Computed values

* bare AlN(10-10), Al atom (bonded to 2 C, and to N of the surface) of intact adsorbed AlEt3, coverage 1.08 per nm²: PBEsol ΔSCF on r2SCAN+rVV10 geometries (remark: its lab check passed, but had no case like this; partly dissociated, with a bond stretched by over 18%; at best metastable, as a reacted form is lower) core-level Al 2p3/2 binding-energy shift (relative to the substrate's own line) 0.59 eV